Computed values

At the DFT (r2SCAN) level, LiB6O9F (Pna21, #33) shows a heat of formation of -2.6 eV/atom.

At the r2SCAN+rVV10 level, C9H19ClN2O2S2Si (Pc, #7) shows a heat of formation of -0.3 eV/atom.

At the DFT (r2SCAN) level, MgRu2Ge2 (P4/mbm, #127) shows a heat of formation of -0.3 eV/atom.

According to r2SCAN+rVV10, Sr8Sb5Te (I-4, #82) has a heat of formation of -1.4 eV/atom.

According to DFT (r2SCAN), SrCoAl2 (Cmcm, #63) has a heat of formation of -0.2 eV/atom.

According to r2SCAN+rVV10, NpF5 (C2/c, #15) has a heat of formation of -3.6 eV/atom.

At the r2SCAN+rVV10 level, PbGaO2Cl (P21/m, #11) shows a heat of formation of -1.7 eV/atom.

According to r2SCAN+rVV10, Cs2Cu2HfSe4 (C222) has a heat of formation of -1.2 eV/atom.

According to r2SCAN+rVV10, Rb2PbSeS (P21/m) has a heat of formation of -1.0 eV/atom.

According to DFT (r2SCAN), BeSe (P42/mnm, #136) has a heat of formation of -0.9 eV/atom.

At the r2SCAN+rVV10 level, TlPbI2Br (Cmcm, #63) shows a heat of formation of -0.8 eV/atom.

At the r2SCAN+rVV10 level, OsCl2F3 (P-1) shows a heat of formation of -1.4 eV/atom.

According to DFT (r2SCAN), Y2FeAl3 (R-3m, #166) has a heat of formation of -0.4 eV/atom.

According to DFT (r2SCAN), Fe2PtGa (P4/mmm, #123) has a heat of formation of -0.3 eV/atom.

At the r2SCAN+rVV10 level, KCaNpCl6 (P-31c, #163) shows a heat of formation of -2.5 eV/atom.

According to DFT (r2SCAN), BaAg2Zn (R-3m, #166) has a heat of formation of -0.2 eV/atom.